Computed values

| Formula | Symmetry | Method | Energy spacing of the two uppermost valence bands [eV] |
|---|---|---|---|
| LiAlSiO4·H2O | Pna21, orthorhombic | r²SCAN | 0.00 |
| Pb2HgI4 | R-3m, rhombohedral | r2SCAN+rVV10 | 0.51 |
| C7H9AgF4O4S2 | P-1, triclinic | r2SCAN+rVV10 | 0.29 |
| CsPb(HF2)3 | R-3, rhombohedral | r²SCAN | 1.54 |
| La3AsS5Br2 | Cc, monoclinic | r2SCAN+rVV10 | 0.16 |
| C26H22Br2N2O2 | P-1, triclinic | r2SCAN+rVV10 | 0.12 |
| YIn2IO8 | Cmmm | r²SCAN | 0.57 |
| SrCeN2 | R-3m, rhombohedral | r²SCAN | 0.00 |